Ba3Ti2O6 [I4/mmm] by hybrid DFT (HSE06) → enthalpy of formation -2.91 eV/atom